DFT results

formula	symmetry	case	functional	surface energy γ [J/m²]
chalcopyrite NaPN2	I-42d, no. 122	(001) face	r2SCAN	1.87